First-principles data

Task: estimate the PET-OMat-S (machine-learned potential) result for CdPbTe2 (space group R-3m, No. 166) (-1.5% isotropic strain within the (0001) plane).
Answer: average volume per atom 31.6 Å³ per atom